Computed values

Task: estimate the DFT-PBE result for CuZnO2 (P3m1) (remark: doubtful: it includes the strain energy of another functional's geometry).
Answer: E_f -0.89 eV per atom